{"formula": "CdZnO2", "sg": "P3m1", "case": "-2% uniaxial strain along [0001]", "xc": "PBEsol", "unit-cell parameter a [angstrom]": 3.402, "cell length c [angstrom]": 5.518, "crystal density [g/cm3]": 6.299, "mean NN distance [angstrom]": 2.013, "minimum first-shell distance around Zn [angstrom]": 1.934, "largest Zn–ligand distance in the first coordination shell [angstrom]": 2.032}
{"formula": "monoclinic Hf2ZrTiSi4", "sg": "Pm, #6", "xc": "PET-OMAD-S (machine-learned potential)", "shear modulus (VRH average) [GPa]": 89.78, "Young's modulus (Voigt–Reuss–Hill average) [GPa]": 222.9, "VRH Poisson's ratio": 0.241, "vL (polycrystal) [km s⁻¹]": 5.838, "polycrystalline transverse sound velocity [km s⁻¹]": 3.409, "θD from the mean sound velocity [K]": 443.5}
{"formula": "α-cesium fluorosulfite", "xc": "PBE0@PBE", "theoretical lowest direct band-gap energy E_dir [eV]": 7.101}
{"formula": "orthorhombic BaSrZrHfO6", "sg": "Pmmm, #47", "case": "under an applied pressure of 7.5 GPa", "xc": "PBE", "theoretical energy gap [eV]": 3.45}